{"compound": "ZrCuSi", "space_group": "Pnma", "system": "(001) surface, 3.6 Å film", "method": "HSE06", "work function φ [eV]": 3.4}
{"compound": "TiSi (titanium monosilicide)", "system": "(010)-oriented film, ~8 Å thick, outermost Ti replaced by Hf", "method": "r2SCAN+rVV10", "work function φ [eV]": 3.6}
{"compound": "(110)-oriented cubic WCrFeAl surface", "space_group": "F-43m, no. 216", "system": "t_film = 6.2 Å", "method": "HSEsol", "remark": "doubtful", "work function φ [eV]": 4.8}
{"compound": "AgAuCl4", "system": "Mg substituting for Ag in a sheet, 1 in 6", "method": "PBEsol", "work function φ [eV]": 5.8}
{"compound": "rhombohedral IrO3 (iridium(VI) oxide)", "space_group": "R-3c, no. 167", "system": "(11-20)-oriented surface, t_film = 12.0 Å", "method": "PBEsol", "work function φ [eV]": 6.6}
{"compound": "(101)-oriented tetragonal Hf4ZnGa surface", "space_group": "P4/mcc, no. 124", "system": "t_film = 4.0 Å", "method": "HSE06", "work function φ [eV]": 3.8}
{"compound": "(11-20)-oriented trigonal IrRhCoCu surface", "space_group": "P3m1, no. 156", "system": "t_film = 4.0 Å", "method": "optB88-vdW", "work function φ [eV]": 4.2}
{"compound": "(110)-oriented tetragonal Sc5Ir4Ga surface", "space_group": "P4/mmm, no. 123", "system": "t_film = 4.5 Å", "method": "PBEsol", "work function φ [eV]": 3.8}
{"compound": "(11-20)-oriented rhombohedral YMn2Si surface", "space_group": "R3m, no. 160", "system": "t_film = 11.5 Å", "method": "PBEsol", "work function φ [eV]": 4.0}
{"compound": "(100)-oriented orthorhombic YPd3Au4 surface", "space_group": "Immm, no. 71", "system": "t_film = 7.9 Å", "method": "r2SCAN+SOC", "work function φ [eV]": 4.5}
{"compound": "TaAlSi", "system": "(0001)-oriented film, ~11 Å thick, outermost Al replaced by In", "method": "r2SCAN", "work function φ [eV]": 4.2}
{"compound": "SrRhSn", "space_group": "P4/nmm", "system": "(100) surface, 6.7 Å film", "method": "r2SCAN", "work function φ [eV]": 2.9}
{"compound": "(10-10)-oriented hexagonal Sc6MnAs2 surface", "space_group": "P-62m, no. 189", "system": "t_film = 6.2 Å", "method": "HSE06", "work function φ [eV]": 2.8}
{"compound": "WAl", "system": "(001) film, about 12 Å thick ({100} on the underlying cubic axes), with Pt for the outermost Al", "method": "optB88-vdW", "work function φ [eV]": 5.3}
{"compound": "(100)-oriented orthorhombic Sr2InAs2 surface", "space_group": "Cmc21, no. 36", "system": "t_film = 6.5 Å", "method": "PBEsol", "work function φ [eV]": 3.2}
{"compound": "(100)-oriented tetragonal Ti4N5 surface", "space_group": "I4/m, no. 87", "system": "t_film = 13.2 Å", "method": "HSE06", "work function φ [eV]": 3.2}
{"compound": "(100)-oriented tetragonal Sr2CuO2ClI surface", "space_group": "I4mm, no. 107", "system": "t_film = 4.0 Å", "method": "HISS", "work function φ [eV]": 5.5}
{"compound": "(11-20)-oriented hexagonal V4InGaC2 surface", "space_group": "P-6m2, no. 187", "system": "t_film = 4.4 Å", "method": "r2SCAN", "work function φ [eV]": 4.2}
{"compound": "(100)-oriented orthorhombic Sc2Pt2Ga surface", "space_group": "Immm, no. 71", "system": "t_film = 6.3 Å", "method": "optB88-vdW", "work function φ [eV]": 4.3}
{"compound": "TiNb2Si2", "space_group": "P4/mbm", "system": "(101) surface, 9.2 Å film", "method": "vdW-DF2", "work function φ [eV]": 4.2}
{"compound": "(110)-oriented monoclinic Ni2Cu surface", "space_group": "C2/c, no. 15", "system": "t_film = 10.7 Å", "method": "BEEF-vdW", "work function φ [eV]": 4.7}
{"compound": "RuRh", "system": "(10-11) film, about 9 Å thick ({20-21} on the underlying hexagonal axes), with Pt for the outermost Rh", "method": "HSE06", "work function φ [eV]": 5.0}
{"compound": "(100)-oriented tetragonal SrIrNiSb2 surface", "space_group": "P4/nmm, no. 129", "system": "t_film = 11.4 Å", "method": "PBEsol", "work function φ [eV]": 4.0}
{"compound": "(100)-oriented monoclinic PtTe5 surface", "space_group": "P2/m, no. 10", "system": "t_film = 5.1 Å", "method": "HISS", "work function φ [eV]": 5.4}
{"compound": "RhPt5", "system": "(100)-oriented film, ~10 Å thick, outermost Pt replaced by Ni", "method": "HSE06", "remark": "doubtful", "work function φ [eV]": 4.1}
{"compound": "CaPtAl2", "system": "(11-20)-oriented film, approximately 9 Å thick, indexed in the ordered unit cell, with Ga on the outermost Al sites", "method": "HISS", "work function φ [eV]": 4.0}
{"compound": "(100)-oriented tetragonal TiTa surface", "space_group": "P4/nmm, no. 129", "system": "t_film = 4.9 Å", "method": "HSE06", "work function φ [eV]": 3.5}
{"compound": "Zr3FeCu", "space_group": "C2/m", "system": "(110) surface, 9.1 Å film", "method": "HSE06", "work function φ [eV]": 3.2}
{"compound": "(110)-oriented tetragonal Ta8Ag surface", "space_group": "I4/mmm, no. 139", "system": "t_film = 13.6 Å", "method": "optB86b-vdW", "work function φ [eV]": 5.0}
{"compound": "NbW2Mo4", "space_group": "Fmmm", "system": "(110) surface, 3.9 Å film", "method": "PBEsol", "work function φ [eV]": 4.3}
{"compound": "(100)-oriented tetragonal ZrIr2In surface", "space_group": "I4/mmm, no. 139", "system": "t_film = 8.6 Å", "method": "HSE12s+SOC", "work function φ [eV]": 4.1}
{"compound": "(010)-oriented monoclinic In6Ga2Bi surface", "space_group": "C2/m, no. 12", "system": "t_film = 4.7 Å", "method": "PBEsol", "work function φ [eV]": 3.9}